Crystal & Space group & Case & Theory & Remark & Result \\
\hline
HfTiN2 & P4/mmm & (110) surface, 6.6 Å film & PBEsol & - & density of states within about 0.2 eV of the Fermi level 0.404 states/eV per atom \\
fluorite-type Al$_{2}$Cu(111) surface & - & 9.9 Å slab & WC & - & density of states within about 0.2 eV of the Fermi level 0.507 states/eV per atom \\
orthorhombic Ta$_{2}$NbC$_{3}$ (tantalum niobium carbide) & Immm & (001) face, 14.2 Å slab & LDA & - & density of states within about 0.2 eV of the Fermi level 0.418 states/eV per atom \\
TaTiSi2 & - & (100) film, about 10 Å thick (on the ordered crystal's own axes), with Zr for the outermost Ti & LDA & - & density of states within about 0.2 eV of the Fermi level 0.575 states/eV per atom \\
Au-Ag compound Au$_{3}$Ag$_{2}$ & - & (001) slab, ~7 Å thick ({110} of the parent cubic lattice), outermost Ag replaced by Zn & PBEsol & - & density of states within about 0.2 eV of the Fermi level 0.428 states/eV per atom \\
Mn-Ir compound Mn$_{3}$Ir & - & (0001) slab, thickness ~8 Å, Al replacing the outermost Mn atoms & PW91 & - & density of states within about 0.2 eV of the Fermi level 0.854 states/eV per atom \\
V2MnFe & P4/mmm & - & r2SCAN & doubtful & density of states within about 0.2 eV of the Fermi level 0.425 states/eV per atom; mean Fermi velocity 4.635 10⁵ m/s; spin polarisation near the Fermi level 40.45 %; largest spin moment on one atom 2.927 μB \\
orthorhombic HfTaSi (hafnium tantalum silicide) & Ima2 & - & PBE & - & density of states within about 0.2 eV of the Fermi level 0.514 states/eV per atom \\